GGA-PBEsol gives AgSbF6 (R-3) an electron band mass of 0.66 m_e.

MACE-MPA-0 (machine-learned potential) predicts that MgHg5ZnTe7 (R3m) has a G_H of 14.32 GPa, a modulus of elasticity (Hill average) of 37.91 GPa, a C11 of 59.09 GPa, a C12 of 26.64 GPa, a C13 of 21.34 GPa and a C33 of 65.56 GPa.

DSH gives delafossite CuAlO2 (R-3m) a calculated bandgap energy of 4.24 eV.

GGA-PBEsol predicts that Hf2Zr3Rh (R-3m) (in the Hf2Ti3Rh lattice) has a (ρλ)_c of 11.03 10⁻¹⁶ Ω m².